Computed values

crystal	space group	system	functional	remark	W<sub>sep</sub>(with In) − W<sub>sep</sub>(pure) per In atom for rigid cleavage [eV]	peak cohesive stress in unrelaxed cleavage, approximated by the stress at r2SCAN's peak-stress opening [GPa]	relative change in maximum cleavage stress with respect to the pristine crystal, estimated at the separation where the r²SCAN traction peaks [%]
Ru	No. 194	cleavage fracture on a (0001) plane decorated with In_Ru substitutional defects, Γ_In = 3.95 nm⁻² (1 per 4 primitive 2D cells), cell charge q = 0, cleaved between atomic planes spaced by 2.13 Å	r²SCAN+rVV10 on r²SCAN geometries	not checked against measurements; r2SCAN probably overstates the clean faces' magnetism	-1.93	34.7	-17.3